Computed values

compound	symmetry	method	theoretical band gap [eV]
CsLaNb$_{2}$O$_{7}$	P4/mmm	HSE06@PBE	3.5